First-principles data

compound & symmetry & method & MLIP-predicted bulk modulus (Reuss average) at room temperature [GPa] \\
\hline
YbTiN2 & R-3m & PET-OMat, Reuss's bound at 300 K (on a structure that the potential relaxed and DFT didn't) & 203 \\
BaPt4Sn12 & Im-3 & a learned potential, Reuss's bound at 300 K, on a structure that the potential relaxed and DFT didn't & 85.7 \\
Zr2BN & Cmcm & PET-OMAD, Reuss's bound at 300 K (on a structure that the potential relaxed and DFT didn't) & 183 \\
SmLuCuCoO6 & R3 & a learned potential, Reuss's bound at 300 K, on a structure that the potential relaxed and DFT didn't & 149.2 \\
LuCo6Ni6B6 & R-3m & a learned potential, Reuss's bound at 300 K, on a structure that the potential relaxed and DFT didn't & 207.2 \\
NbOsSb & F-43m & PET-OMAD, Reuss's bound at 300 K (on a structure that the potential relaxed and DFT didn't) & 175 \\
Na2AgP & Cmcm & PET-OMAD, Reuss's bound at 300 K (on a structure that the potential relaxed and DFT didn't) & 28 \\
Na2Sr2PbO5 & C2/m & a learned potential, Reuss's bound at 300 K, on a structure that the potential relaxed and DFT didn't & 65.6 \\
PaHfTc2 & Fm-3m & PET-OMat, Reuss's bound at 300 K (on a structure that the potential relaxed and DFT didn't) & 166 \\
Li4MoRh6Sb6 & Im-3m & a learned potential, Reuss's bound at 300 K, on a structure that the potential relaxed and DFT didn't & 115.6 \\
nickel trifluoride & R-3 & a learned potential, Reuss's bound at 300 K, on a structure that the potential relaxed and DFT didn't & 48.5 \\
CaIrSi3 & I4mm & PET-OMAD, Reuss's bound at 300 K (on a structure that the potential relaxed and DFT didn't) & 106 \\